{"compound": "Sr2ZnCdC4N8", "space_group": "#38", "method": "DFT (PBEsol)", "remark": "doubtful: the cell and its end members may not have kept one structure", "mixing energy relative to SrZnC2N4 and SrCdC2N4 in the Cmcm structure [meV atom⁻¹]": 8.286}